DFT results

Crystal, Space group, System, Method, Calculated band gap [eV]
TaNbMn2, P4/mmm, in the HfNbMn2 lattice, DFT (r2SCAN), 0.00